- BaRhNbO6 (C2): r2SCAN meta-GGA (remark: Some of its fitted couplings may be false, so none of these values can be relied on) paramagnetic Curie temperature θ_p -12 K
- MnSnF6 (P312): r2SCAN+U paramagnetic Curie temperature θ_p -10 K
- Na2CaNiF6 (P21/c): r2SCAN+U paramagnetic Curie temperature θ_p -0.12 K
- NbCoB2 (Pnma): r2SCAN meta-GGA paramagnetic Curie temperature θ_p 385 K
- BaLaMnTe4 (P2_1/m, No. 11): r2SCAN meta-GGA (remark: With all its spins parallel, the crystal lies 84 meV per spin above this order in r2SCAN+rVV10, which is far more than in the model. So its spins don't follow the model, and none of these values can be relied on) paramagnetic Curie temperature θ_p -197 K
- Li4CrNbTe2O12 (P1, No. 1): r2SCAN meta-GGA paramagnetic Curie temperature θ_p 9.7 K
- Ba3Ti4O9 (C2, No. 5): r2SCAN+U paramagnetic Curie temperature θ_p 48 K
- AgTeS2O8 (C2/m): r2SCAN+rVV10 paramagnetic Curie temperature θ_p -41 K
- PbNi(SeO4)2 (R-3, No. 148): r2SCAN+U paramagnetic Curie temperature θ_p 4.9 K
- LaMnRhP2 (I-4m2, No. 119): r2SCAN meta-GGA paramagnetic Curie temperature θ_p -345 K
- LiMgVF6 (P42nm): r2SCAN+U paramagnetic Curie temperature θ_p -0.21 K
- Tl4FeCl6 (Cc): r2SCAN+U+rVV10 paramagnetic Curie temperature θ_p -2.6 K
- CrZrF6 (I4/mmm): r2SCAN+U paramagnetic Curie temperature θ_p -5.9 K
- Ba3MnTi2O8 (P-3m1, No. 164): r2SCAN+U paramagnetic Curie temperature θ_p 3.1 K
- Al9CrO12(BO3)2 (P1): r2SCAN+U paramagnetic Curie temperature θ_p -1.8 K
- GdBN2 (R-3c, No. 167): r2SCAN meta-GGA paramagnetic Curie temperature θ_p -21 K